| compound | space group | theory | remark | energy of mixing from SiO2 and GeO2 in the P6222 structure [meV/atom] |
|---|---|---|---|---|
| orthorhombic Si2GeO6 | #21 | DFT (PBE) | doubtful: it includes the strain energy of another functional's geometry | 4.679 |